| crystal | symmetry | system | lab value | functional | remark | CBM depth below vacuum [eV] |
|---|---|---|---|---|---|---|
| Pb$_3$C$_2$Ge(11$\bar{2}$0) slab | P3m1 | 8.0 Å slab | - | DFT (LDA) | - | 4.3 |
| SnSi3 | Pmma | (100) surface, 7.9 Å film, hydrogen-capped | - | DFT-r2SCAN | - | 3.6 |
| Hf$_3$SnS$_6$Se$_2$ | - | freestanding sheet | - | DFT-PBEsol | - | 6.0 |
| zinc-blende InP(110) slab | - | 6.2 Å slab | electron affinity = 4.38 eV (single crystal, (110) face, photoelectric threshold minus gap) | WC | - | 4.7 |
| 4H-SnS$_2$ | - | freestanding sheet, 3 ML | SnS2 (P-3m1): electron affinity = 4.24 eV | HSE06@PBE | - | 5.1 |
| MgHf$_2$O$_5$(001) slab | Cmcm | 5.2 Å slab | - | DFT-PBEsol | - | 2.2 |
| Ge$_2$N$_2$O(010) slab | Cmc2$_1$ | 11.7 Å slab | - | DFT-PBE | - | 4.9 |
| InGaO$_3$ II(10$\bar{1}$0) slab | - | 11.5 Å slab | - | DFT-PBEsol | - | 5.0 |
| theta-Al$_2$O$_3$(001) slab | C2/m | 16.5 Å slab | Al2O3 (phase not stated): electron affinity = 1.35 eV | BLYP | - | 3.5 |
| ordered Si$_{0.5}$Ge$_{0.25}$Sn$_{0.25}$(11$\bar{2}$0) slab | R3m | H-terminated 10.3 Å slab | - | PBE+D3 | - | 3.5 |
| MgSiO3 | C2/m | (100) surface, 12.6 Å film | - | PBE+D3(BJ) | - | 3.2 |
| monoclinic HfO$_2$(001) slab | - | 7.8 Å slab | HfO2 (phase not stated): electron affinity = 2.5 eV | DFT-PBE | doubtful: the cells may differ in a second way, such as a distortion that only some of them made, so their differences needn't come from the stated change | 2.8 |
| LiCuH2 | I-42d | (110) surface, 6.0 Å film | - | PBE+D3(BJ) | - | 2.6 |
| diamond cubic Si | Fd-3m | (110) surface, 11.5 Å film, hydrogen-capped | - | DFT (LDA) | - | 3.9 |
| WMoS4 | Pmmn | sheet, 1 layer | - | PBE+D3(BJ) | - | 4.0 |
| ZrSSe | P3m1 | freestanding sheet, 2 ML | - | PBE+D3(BJ) | - | 5.2 |
| rutile TiO2 | P42/mnm | (110) surface, 13.0 Å film | TiO2 (rutile, P42/mnm): electron affinity = 3.9 eV (approximate) | DFT-PBE | - | 5.3 |
| MgP2SnS6 | C2 | sheet, 2 layers | - | HSE06@PBE | - | 3.6 |
| GeSb2Se2Te2 | R3m | sheet, 1 layer | - | rev-vdW-DF2 | doubtful | 4.9 |
| ordered SnS$_{0.5}$Se$_{1.5}$ | Pm | freestanding sheet, number of layers: 1 | - | r2SCAN+rVV10 | doubtful | 5.4 |
| NaO$_3$Br(001) slab | P2$_1$3 | 13.3 Å slab | - | HSE06@PBE | - | 1.7 |
| diamond-cubic Ge(001) slab | - | H-terminated 4.3 Å slab | - | DFT-PBEsol | - | 3.2 |
| PbZrBr$_6$ | P312 | freestanding sheet, 3 ML | - | r2SCAN+D3(BJ) | - | 4.2 |
| PbSe | Cmcm | freestanding sheet, number of layers: 1 | PbSe (Fm-3m): electron affinity = 4.2 eV | rev-vdW-DF2 | - | 3.4 |
| In$_2$AlP$_3$(100) slab | I$\bar{4}$m2 | 8.1 Å slab | - | PW91 | - | 3.9 |
| rutile SnO2 | P42/mnm | (001) surface, 8.0 Å film | SnO2 (P42/mnm): electron affinity = 5 eV | DFT-PBEsol | - | 5.9 |
| Mg4Se3Te | Cm | (010) surface, 6.4 Å film | - | DFT (LDA) | - | 3.5 |
| ZrSnS4 | P2/m | sheet, 2 layers | - | optB88-vdW | - | 6.6 |
| InGa$_2$SbAs$_2$(11$\bar{2}$0) slab | P3m1 | 8.6 Å slab | - | PBE+D3 | - | 3.9 |
| MgAl$_2$H$_8$ | P$\bar{3}$m1 | freestanding sheet, 3 ML | - | HSEsol | - | 2.9 |
| BiSbSe$_2$Te | R3m | freestanding sheet, 3 ML | - | PBE+D3(BJ) | - | 4.8 |
| K$_2$PtS$_2$(010) slab | Immm | 13.7 Å slab | - | HSE06@PBE | - | 3.1 |